1. BiF₆Rh in R3̄, platinum substituting for rhodium, 1 in 4: mBEEF total magnetization of the cell 0.999 μB, maximum site-projected spin moment 0.688 μB
2. CsRbSeTe in P3m1, arsenic substituting for tellurium, 1 in 9: DFT-r2SCAN total magnetization of the cell 1 μB, maximum site-projected spin moment 0.334 μB
3. KAgRuCl6 in P312, Se substituting for Cl, 16.7% Se: DFT-r2SCAN total magnetization of the cell 1 μB, maximum site-projected spin moment 0.746 μB
4. AlB₄InN₆ in P3m1, lead substituting for aluminum, 1 in 4: DFT (LDA) (remark: doubtful) total magnetization of the cell 0.000 μB, maximum site-projected spin moment 0.000 μB
5. chalcopyrite CuGaS2 in I-42d, Ta substituting for Ga, 1 in 8: DFT-PBEsol total magnetization of the cell 1.926 μB, maximum site-projected spin moment 1.015 μB
6. InAl3P4 in Pc, neutral P vacancy (site 3 of 4), 32-atom cell: AK13 total magnetization of the cell 0.991 μB, maximum site-projected spin moment 0.117 μB
7. ordered Hg₀.₂₅Zn₀.₇₅O in Pmn2₁, nitrogen substituting for oxygen (site 2 of 3), 1 in 16: r²SCAN+D3(BJ) total magnetization of the cell 1 μB, maximum site-projected spin moment 0.468 μB
8. Cl₆CrNaRb₂ in Fm3̄m, titanium substituting for chromium, 1 in 4: BEEF-vdW total magnetization of the cell 10 μB, maximum site-projected spin moment 2.886 μB